Simulation summary

Sr2Ag3In4Al (P-4m2) was studied in DFT (r2SCAN), where its permittivity at 633 nm (ε1) equals -8.2 and its permittivity at 633 nm (ε2) equals 16.